Calculated properties

| crystal | space group | case | theory | remark | surface energy per unit area [J/m2] |
|---|---|---|---|---|---|
| (100) Ag2AlGaAs2I2 surface | C2, no. 5 | 6.1 Å film | r2SCAN meta-GGA | doubtful: it includes the strain energy of another functional's geometry | 0.32 |
| (110) elpasolite Cs2KScCl6 surface | - | 7.8 Å film | DFT (PBE) | - | 0.15 |